Computed values

When the MnNi3 (0001) surface (P6_3/mmc) (film thickness 6.1 Å) is calculated with AM05 (remark: doubtful), the density of states N(E) averaged over approximately EF ± 0.2 eV is 1.422 states/eV per atom and the electron spin polarization in an energy window around EF is -38.27 %. We ran r²SCAN+SOC on the AgInSn3 (001) surface (C2/m) (film thickness 17.4 Å) and found that its density of states N(E) averaged over approximately EF ± 0.2 eV is 0.440 states/eV per atom. When the BaAg5Ga2 (010) surface (Immm) (film thickness 3.8 Å) is calculated with r²SCAN+D4, the density of states N(E) averaged over approximately EF ± 0.2 eV is 0.386 states/eV per atom. When the RhPt4Al5 (101) surface (P4/m) (film thickness 5.6 Å) is calculated with DFT-LDA, the density of states N(E) averaged over approximately EF ± 0.2 eV is 0.403 states/eV per atom. When the Nb4CuGaC2 (11-20) surface (P-6m2) (film thickness 7.8 Å) is calculated with r2SCAN meta-GGA, the density of states N(E) averaged over approximately EF ± 0.2 eV is 0.558 states/eV per atom. When the (001) surface of Au6Ag5Ge (Immm) (18.3 Å film) is calculated with HSE06 hybrid DFT, the density of states N(E) averaged over approximately EF ± 0.2 eV is 0.261 states/eV per atom. We ran r2SCAN meta-GGA on the BaMoFeP2 (100) surface (I-4m2) (film thickness 5.8 Å) and found that its density of states N(E) averaged over approximately EF ± 0.2 eV is 0.414 states/eV per atom, its electron spin polarization in an energy window around EF is -11.07 % and its max. atomic spin moment ms is 2.633 μB. We ran DFT (PBEsol) on a (110)-oriented slab of NbRuRhAl (roughly 8 angstroms thick) and found that its density of states N(E) averaged over approximately EF ± 0.2 eV is 0.610 states/eV per atom. We ran r2SCAN meta-GGA on Ta3MoSi2 (Fmm2) and found that its density of states N(E) averaged over approximately EF ± 0.2 eV is 0.727 states/eV per atom. When the TaNiSi (10-10) surface (P-62m) (film thickness 10.6 Å) is calculated with r2SCAN meta-GGA, the density of states N(E) averaged over approximately EF ± 0.2 eV is 0.679 states/eV per atom. When a (001)-oriented slab of Y6Ru5Ag (parent-cubic {110} orientation, with a thickness of about 7 Å) is calculated with DFT (PBEsol), the density of states N(E) averaged over approximately EF ± 0.2 eV is 1.196 states/eV per atom. When the ordered InP0.4Sb0.6 (010) surface (Immm) (film thickness 11.5 Å) is calculated with BEEF-vdW, the density of states N(E) averaged over approximately EF ± 0.2 eV is 0.378 states/eV per atom. When the SrCu2In5 (001) surface (C2/m) (film thickness 8.1 Å) is calculated with DFT-LDA, the density of states N(E) averaged over approximately EF ± 0.2 eV is 0.430 states/eV per atom. When the (110) surface of Ca3LaGe2 (Pmc21) (4.2 Å film) is calculated with r²SCAN+D3(BJ)-ATM, the density of states N(E) averaged over approximately EF ± 0.2 eV is 0.603 states/eV per atom. When the ScPdIn2 (110) surface (C2/m) (film thickness 9.0 Å) is calculated with r2SCAN meta-GGA, the density of states N(E) averaged over approximately EF ± 0.2 eV is 0.577 states/eV per atom. When the LaGa2Ge2 (11-20) surface (P-3m1) (film thickness 4.4 Å) is calculated with r2SCAN meta-GGA (remark: doubtful), the density of states N(E) averaged over approximately EF ± 0.2 eV is 0.324 states/eV per atom.